Crystal & Functional & Result \\
\hline
insertion channel of the gas-phase SiF$_{2}$ + WF$_{6}$ reaction leading to W(SiF$_{3}$)F$_{5}$ & ωB97X-D3(BJ) & Hirshfeld partial charge on W in the reaction product 0.85 e; Hirshfeld partial charge on Si in the reaction product 0.47 e \\
gas-phase addition of H$_{2}$ to WOCl$_{4}$ to form WH(OH)Cl$_{4}$ & ωB97X-D3(BJ) & Hirshfeld partial charge on W in the reaction product 0.59 e \\
the gas-phase addition WO2Cl2 + H2O → WO(OH)2Cl2 & ωB97X-D3(BJ) & Hirshfeld partial charge on W in the reaction product 0.79 e \\